First-principles data

According to r2SCAN+U, FrFe2Cl7 (francium iron chloride) (Aea2) has a density ρ of 3.07 g/cc and a formation energy ΔE_cp relative to the most competing phases of 23 meV per atom. According to r2SCAN, Sc2W intermetallic (P4/nmm) has a density ρ of 6.94 g/cc, a formation energy ΔE_cp relative to the most competing phases of 79 meV per atom, an E_coh per atom of 5.26 eV atom⁻¹ and an electronic density of states at the Fermi level N(E_F) of 0.76 per eV per atom. At the r2SCAN+rVV10 level, MgMn2Rh2P4 (magnesium manganese rhodium phosphide) (P21/m) shows a density ρ of 5.92 g/cc, an E_coh per atom of 4.48 eV atom⁻¹ and an electronic density of states at the Fermi level N(E_F) of 0.347 per eV per atom. According to r2SCAN+rVV10, Heusler Pd2TiSn (Fm-3m) has a density ρ of 9.64 g/cc, a formation energy ΔE_cp relative to the most competing phases of 17 meV per atom, an E_coh per atom of 4.95 eV atom⁻¹ and an electronic density of states at the Fermi level N(E_F) of 0.57 per eV per atom. At the r2SCAN level, Au2HfO5 (gold hafnium oxide) (P21/c) shows a density ρ of 10.45 g/cc and an E_coh per atom of 4.90 eV atom⁻¹. At the r2SCAN+rVV10 level, NiBSb2 (Cmmm) shows a density ρ of 7.06 g/cc, a formation energy ΔE_cp relative to the most competing phases of 226 meV per atom, an E_coh per atom of 4.13 eV atom⁻¹ and an electronic density of states at the Fermi level N(E_F) of 0.37 per eV per atom. According to r2SCAN+rVV10, RbCuGe2Te3 (P63/m) has a density ρ of 5.17 g/cc, a formation energy ΔE_cp relative to the most competing phases of 84 meV per atom and an E_coh per atom of 3.22 eV atom⁻¹. At the r2SCAN+rVV10 level, ScB3S6 (P-31c) shows a density ρ of 1.99 g/cc and an E_coh per atom of 4.99 eV atom⁻¹. At the r2SCAN level, Sc9O3N7 (Cm) shows a density ρ of 4.09 g/cc, a formation energy ΔE_cp relative to the most competing phases of 61 meV per atom and an E_coh per atom of 6.68 eV atom⁻¹. According to r2SCAN, Mn3Fe4Co intermetallic (I4/mmm) has a density ρ of 7.76 g/cc, a formation energy ΔE_cp relative to the most competing phases of 158 meV per atom, an E_coh per atom of 4.06 eV atom⁻¹ and an electronic density of states at the Fermi level N(E_F) of 0.48 per eV per atom. At the r2SCAN+rVV10 level, HfTi2O6 (Pbcn) shows a density ρ of 6.58 g/cc, a formation energy ΔE_cp relative to the most competing phases of 1 meV per atom and an E_coh per atom of 7.27 eV atom⁻¹. According to r2SCAN+U, NiWO4 (P21212) has a density ρ of 7.88 g/cc. According to r2SCAN+rVV10, Na2CuP (sodium copper phosphide) (Cmcm) has a density ρ of 3.05 g/cc, a formation energy ΔE_cp relative to the most competing phases of -39 meV per atom and an E_coh per atom of 2.94 eV atom⁻¹. At the r2SCAN+rVV10 level, chalcopyrite MgSiAs2 (I-42d) shows a density ρ of 3.62 g/cc, a formation energy ΔE_cp relative to the most competing phases of -21 meV per atom and an E_coh per atom of 3.60 eV atom⁻¹. At the r2SCAN level, Sr5Ni2Pd11 (R-3m) shows a density ρ of 8.31 g/cc, a formation energy ΔE_cp relative to the most competing phases of 39 meV per atom, an E_coh per atom of 4.04 eV atom⁻¹ and an electronic density of states at the Fermi level N(E_F) of 0.43 per eV per atom. According to r2SCAN, HfNbNi2 (P-1) has a density ρ of 10.78 g/cc, a formation energy ΔE_cp relative to the most competing phases of 49 meV per atom, an E_coh per atom of 5.85 eV atom⁻¹ and an electronic density of states at the Fermi level N(E_F) of 0.76 per eV per atom. At the r2SCAN+U+rVV10 level, Mg2MnSnO6 (magnesium manganese tin oxide) (P-31c) shows a density ρ of 5.03 g/cc and a formation energy ΔE_cp relative to the most competing phases of 8 meV per atom. According to r2SCAN, ScIn3O3 (scandium indium oxide) (P31m) has a density ρ of 6.13 g/cc, a formation energy ΔE_cp relative to the most competing phases of 114 meV per atom, an E_coh per atom of 4.75 eV atom⁻¹ and an electronic density of states at the Fermi level N(E_F) of 0.17 per eV per atom. At the r2SCAN+rVV10 level, CsCuGaAt5 (P3) shows a density ρ of 6.56 g/cc and a formation energy ΔE_cp relative to the most competing phases of 51 meV per atom. According to r2SCAN, Rh5AuC4 (P-1) has a density ρ of 9.94 g/cc, a formation energy ΔE_cp relative to the most competing phases of 77 meV per atom, an E_coh per atom of 6.03 eV atom⁻¹ and an electronic density of states at the Fermi level N(E_F) of 0.75 per eV per atom. At the r2SCAN level, Co8AlSi4 (R-3m) shows a density ρ of 7.33 g/cc, a formation energy ΔE_cp relative to the most competing phases of 32 meV per atom, an E_coh per atom of 4.97 eV atom⁻¹ and an electronic density of states at the Fermi level N(E_F) of 0.53 per eV per atom. According to r2SCAN, BaPdSc2O6 (C2/m) has a density ρ of 4.54 g/cc, a formation energy ΔE_cp relative to the most competing phases of 81 meV per atom and an E_coh per atom of 5.80 eV atom⁻¹. At the r2SCAN level, AIS (Fd-3m) shows a density ρ of 5.98 g/cc and a formation energy ΔE_cp relative to the most competing phases of 51 meV per atom. In the lab, AgInS2 (chalcopyrite, I-42d) shows a density of 5 g/cm³ (X-ray). According to r2SCAN+rVV10, CaMg4Te5 (calcium magnesium telluride) (C2/m) has a density ρ of 4.74 g/cc, a formation energy ΔE_cp relative to the most competing phases of 41 meV per atom and an E_coh per atom of 3.37 eV atom⁻¹.